* bare Pt(111) surface, O atom (bonded to 3 Pt of the surface) of reacted O3 (split into O2 (on Pt) and O (on Pt)), θ = 0.94 nm⁻²: r2SCAN+rVV10 (remark: other products may be lower) shortest adsorbate–surface O–Pt distance 2.02 angstrom, distance from O to the farthest surface Pt atom bonded to it 2.03 angstrom, height h above the top non-H atom of the adsorbate-free slab 1.1 angstrom